Simulation summary

formula, case, functional, remark, result
baddeleyite (zirconia), "Zn atom occupying a Zr lattice site (Zn_Zr), charge -1, spin 1/2, about C1 symmetry, nucleus: O with 1 Zn at 2.00 Å and 2 Zr at 2.02 to 2.08 Å, 2.72 Å from the atom with the most spin", DFT-HSE06, this charge is never the stable one, principal component of A(¹⁷O) with the smallest absolute value -3.59 MHz; oxygen-17 hyperfine interaction tensor eigenvalue with the middle absolute value -3.65 MHz; largest-magnitude principal value of the ¹⁷O hyperfine tensor -21.5 MHz; core-polarisation term of the isotropic ¹⁷O HFCC 4.91 MHz
"β-Si3N4(0001) with 6.0 NH2 and 6.0 NH per nm², after adding 1.3 HF per nm²", "recoil ejection of NH3 from the surface, NH3 kicked as a whole along the outward surface normal, no covalent bonds to the surface, N 0.64 Å below the highest atom, 1.50 nm² cell, 0 K", DFT-r2SCAN, not checked against measurements, single-point removal energy of neutral NH3 with no geometry optimization 0.43 eV